First-principles data

C$_4$H$_6$O$_2$Te$_2$ in #2 by TASK => calculated lowest direct band-gap energy E$_{dir}$ 1.653 eV
Li$_5$PSe in #123 by r2SCAN => calculated lowest direct band-gap energy E$_{dir}$ 2.528 eV
C10H8N2 in P21/c by RS-DDH => calculated lowest direct band-gap energy E$_{dir}$ 5.801 eV
ordered In$_{0.8}$Ga$_{0.2}$As$_{0.1}$P$_{0.1}$Sb$_{0.8}$ in #21 by HSE06 => calculated lowest direct band-gap energy E$_{dir}$ 0.220 eV